IrGe2 (C2/m) was studied in r²SCAN, where its electrons per atom (filled shells, Ir 5d) equals 8.0, its band centre from the Fermi level (filled shells, Ir 5d) equals -3.51 eV, its electrons per atom (filled shells, Ge 4s) equals 1.4, its band centre from the Fermi level (filled shells, Ge 4s) equals -8.92 eV, its electrons per atom (filled shells, Ge 4p) equals 2.6 and its band centre from the Fermi level (filled shells, Ge 4p) equals -4.35 eV.
Within r²SCAN+rVV10, InKSiS4 (Cmcm, no. 63) is found to have an electrons per atom (filled shells, K 3p) of 6.0, a band centre from the valence band top (filled shells, K 3p) of -13.23 eV, an electrons per atom (filled shells, In 5s) of 0.9, a band centre from the valence band top (filled shells, In 5s) of -6.24 eV, an electrons per atom (filled shells, In 5p) of 1.5 and an electrons per atom (filled shells, Si 3p) of 2.2.
BaWO4 (Cmcm) was studied in r²SCAN, where its electrons per atom (filled shells, Ba 5p) equals 5.9, its band centre from the valence band top (filled shells, Ba 5p) equals -10.26 eV, its electrons per atom (filled shells, W 5d) equals 3.1, its band centre from the valence band top (filled shells, W 5d) equals -4.14 eV, its electrons per atom (filled shells, O 2p) equals 5.0 and its band centre from the valence band top (filled shells, O 2p) equals -2.28 eV.
Ag6GeO8S (I41/amd, no. 141) was studied in r²SCAN, where its electrons per atom (filled shells, Ag 4d) equals 9.8, its band centre from the Fermi level (filled shells, Ag 4d) equals -2.96 eV, its electrons per atom (filled shells, Ge 4s) equals 0.5, its band centre from the Fermi level (filled shells, Ge 4s) equals -8.50 eV, its electrons per atom (filled shells, Ge 4p) equals 1.0 and its band centre from the Fermi level (filled shells, Ge 4p) equals -5.69 eV.
CoY2La (Cmcm, no. 63) was studied in r²SCAN, where its electrons per atom (filled shells, La 5d) equals 2.6, its band centre from the Fermi level (filled shells, La 5d) equals -1.53 eV, its electrons per atom (filled shells, La 4f) equals 0.2, its band centre from the Fermi level (filled shells, La 4f) equals -1.31 eV, its electrons per atom (filled shells, Y 4d) equals 2.0 and its band centre from the Fermi level (filled shells, Y 4d) equals -1.38 eV.
Cu5LaBa2S6 (C2/m, no. 12) was studied in r²SCAN, where its electrons per atom (filled shells, Ba 5p) equals 6.0, its band centre from the valence band top (filled shells, Ba 5p) equals -13.19 eV, its electrons per atom (filled shells, La 5d) equals 2.0, its electrons per atom (filled shells, La 4f) equals 0.2, its band centre from the valence band top (filled shells, La 4f) equals -1.94 eV and its electrons per atom (filled shells, Cu 3d) equals 9.8.
Within r²SCAN, Cu6GeWSe8 (P63mc) is found to have an electrons per atom (filled shells, Cu 3d) of 9.7, a band centre from the valence band top (filled shells, Cu 3d) of -2.39 eV, an electrons per atom (filled shells, Ge 4s) of 1.4, a band centre from the valence band top (filled shells, Ge 4s) of -9.79 eV, an electrons per atom (filled shells, Ge 4p) of 2.2 and an electrons per atom (filled shells, W 5d) of 5.0.
Within r²SCAN, Zn4AuAg4 (I4/mmm, no. 139) is found to have an electrons per atom (filled shells, Ag 4d) of 9.9, a band centre from the Fermi level (filled shells, Ag 4d) of -5.21 eV, an electrons per atom (filled shells, Au 5d) of 9.8, a band centre from the Fermi level (filled shells, Au 5d) of -4.77 eV, an electrons per atom (filled shells, Zn 3d) of 10 and a band centre from the Fermi level (filled shells, Zn 3d) of -7.78 eV.